Simulation summary

elementary step AlCl2* + * → AlCl* + Cl* on Al3Ti(110) with Al termination by harmonic transition-state theory on optB88-vdW//rev-vdW-DF2 (remark: the same calculation in rev-vdW-DF2 missed its lab check on barriers) → log10(kf/s⁻¹) at 200 °C 8.9, log10(kf/s⁻¹) at 300 °C 9.5, log10(kf/s⁻¹) at 400 °C 10.0, log₁₀(k_−1/s⁻¹), reverse step, per site with θ = 1 for each reacting adsorbate, T = 300 °C 12.2
gas-phase dissociative ionization e⁻ + InH(NMe3) → In(NMe3) + H⁺ + 2 e⁻ by B2GP-PLYP-D3(BJ)//ωB97X-D3(BJ) (remark: not checked against measurements) → thermochemical threshold Eth(0 K) 16.08 eV
tetragonal perovskite barium titanate, molybdenum interstitial (Mo(i)) by HSE (remark: the perfect host is probably unstable at 0 K; a lower state may be missing; less sure for a partly filled d or f shell; an unsure finite-size correction; the host's gap is unsure; this method missed its lab check) → (5+/6+) transition level above the valence band 1.41 eV, (5+/6+) transition level below the conduction band 1.95 eV
germanium-I, gallium-vacancy complex (Vac(Ge)–Ga(Ge)), net spin 1 μB at charge -2 and 0 μB at charge -3 by HISS (remark: such barriers missed their lab check, and real ones can be far lower) → classical electron capture barrier at charge -2 from the configuration coordinate diagram 0.01 eV, Marcus-theory energy barrier to electron capture, initial charge -2 0.03 eV, Marcus barrier for valence-band hole capture by the -3 charge state 0.70 eV
amorphous SiO2 with 4.1 OH per nm², inhibitor layer of benzotriazole (bound by benzotriazole + OH* → C6H4N3* + H2O), 1.45 nm² cell by optB88-vdW//r2SCAN+rVV10 (remark: r2SCAN+rVV10 missed its lab check on layers' densities and losses; one patch of a glass that a learned potential made; the full layer is unfavourable at 200 °C and 100 Pa; the slab has a lower form) → saturation coverage θ_sat (filled until no sites remain or further molecules gain over 0.6 eV less than the first) 2.1 molecules per nm²
amorphous In-Ga-Zn oxide (In:Ga:Zn = 2:1:2), O atom (bonded to 1 In, 1 Ga and 2 Zn at 1.87 to 2.15 Å), defect-free, quenched sample 4 by r²SCAN (remark: such values missed their lab check; a learned potential made the glass) → ¹⁷O C_Q -1.54 MHz, quadrupolar asymmetry parameter ηQ 0.55
zinc blende GaN with Sc on 33.3% of the cation sites, stress-free, one quasi-random Ga32Sc16N48 cell by DFT-LDA (remark: not checked against measurements) → energy above the wurtzite phase 53.4 meV per formula unit
a 5-layer stack of WSe2 in AbA BaB AcA CaC AcA stacking, sites lettered from the bottom, anions in capitals by r2SCAN+rVV10 (remark: not checked against measurements) → change in average atomic-site electrostatic potential from layer 1 to layer 2 (numbered from the bottom up) 6.7 mV, 2D electron density gained by layer 2 from layer 1 beneath it -0.11 ×10¹² cm⁻², change in average atomic-site electrostatic potential from layer 2 to layer 3 (numbered from the bottom up) -47.1 mV, 2D electron density gained by layer 3 from layer 2 beneath it 1.44 ×10¹² cm⁻², change in average atomic-site electrostatic potential from layer 3 to layer 4 (numbered from the bottom up) -1.0 mV, 2D electron density gained by layer 4 from layer 3 beneath it -0.02 ×10¹² cm⁻²
amorphous oxide with a metal composition of In:Ga:Zn = 3:1:1, O atom (bonded to 1 In, 1 Ga and 2 Zn at 1.84 to 2.15 Å), defect-free, quenched sample 2 by LAK on r2SCAN geometries (remark: such values missed their lab check; a learned potential made the glass; the sign means little, as η is near 1) → ¹⁷O C_Q -2.46 MHz
N on O's site in amorphous In-Zn oxide (In:Zn = 1:1), at an O site originally bonded to Zn at 1.95 Å, In at 2.05 Å, In at 2.11 Å by HISS (remark: a learned potential made the glass; not checked against measurements, and a related check on crystals missed; a single hole may be bound too weakly; one site in one model) → (0/+) donor level below the conduction band 0.38 eV, (-/0) acceptor level below the conduction band 0.70 eV, (0/+) donor level above the valence band 2.60 eV, (-/0) acceptor level above the valence band 2.27 eV
the aqueous conversion of [Sr(C3H2O4)(H2O)6] (square antiprismatic, singlet, ligand bound by 2 carboxyl O) to [Sr(C3H2O4)(H2O)7] (square antiprismatic, singlet, ligand bound by 1 carboxyl O), balanced by liquid water; ligand, in any protonation state: malonate by PBE0-D3(BJ)/SMD//B3LYP-D4 with no outer waters (remark: not checked against measurements) → standard-state Gibbs free energy change (25 °C) -2.2 kJ/mol
isolated neutral Mg–Lu atom pair, lowest electronic state found by scalar-relativistic r2SCAN → energy of the next electron configuration found above the lowest at 2.2 Å separation 0.61 eV, energy of the next electron configuration found above the lowest at 2.4 Å separation 0.15 eV, energy of the next electron configuration found above the lowest at 2.6 Å separation 0.18 eV, energy of the next electron configuration found above the lowest at 2.8 Å separation 0.44 eV, energy of the next electron configuration found above the lowest at 3 Å separation 0.30 eV